r2SCAN+rVV10 predicts that Y3Rh7Si2 [R-3m] has a highest plasma frequency ωp in any direction of 3.12 eV and a maximum-to-median ratio of the three principal plasma frequencies of 1.4.

r2SCAN+rVV10 predicts that tetragonal Zr3Sb [I-42m] has a highest plasma frequency ωp in any direction of 1.96 eV and a maximum-to-median ratio of the three principal plasma frequencies of 1.5.

r2SCAN+rVV10 predicts that monoclinic Nb2MoAsTe3 [P2_1/m] has a highest plasma frequency ωp in any direction of 2.26 eV and a maximum-to-median ratio of the three principal plasma frequencies of 1.3.

r2SCAN+rVV10 predicts that hexagonal NaBa3N [P6_3/mmc] has a highest plasma frequency ωp in any direction of 2.81 eV and a maximum-to-median ratio of the three principal plasma frequencies of 1.0.

r2SCAN+rVV10 predicts that orthorhombic SrPtSn [Pnma] has a highest plasma frequency ωp in any direction of 3.90 eV and a maximum-to-median ratio of the three principal plasma frequencies of 1.1.

r2SCAN+rVV10 gives hexagonal TaMoTe2 [P-6] a highest plasma frequency ωp in any direction of 3.31 eV and a maximum-to-median ratio of the three principal plasma frequencies of 4.0.

r2SCAN+rVV10 predicts that NdRu2Rh2B4 [P-4] has a highest plasma frequency ωp in any direction of 3.62 eV and a maximum-to-median ratio of the three principal plasma frequencies of 2.8.

r2SCAN+rVV10 predicts that tetragonal NdPd2As2 [I4/mmm] has a highest plasma frequency ωp in any direction of 4.94 eV and a maximum-to-median ratio of the three principal plasma frequencies of 1.2.

r2SCAN+rVV10 predicts that tetragonal Lu4ReTe2 [I4/mcm] has a highest plasma frequency ωp in any direction of 3.95 eV and a maximum-to-median ratio of the three principal plasma frequencies of 4.5.

r2SCAN+rVV10 gives tetragonal BaNi2P4 [I4/mmm] a highest plasma frequency ωp in any direction of 3.71 eV and a maximum-to-median ratio of the three principal plasma frequencies of 1.0.

r2SCAN+rVV10 predicts that orthorhombic NiZrTe5 [Cmcm] has a highest plasma frequency ωp in any direction of 4.45 eV and a maximum-to-median ratio of the three principal plasma frequencies of 1.5.

r2SCAN+rVV10 predicts that monoclinic PdNb2Se5 [C2/m] has a highest plasma frequency ωp in any direction of 1.14 eV and a maximum-to-median ratio of the three principal plasma frequencies of 1.1.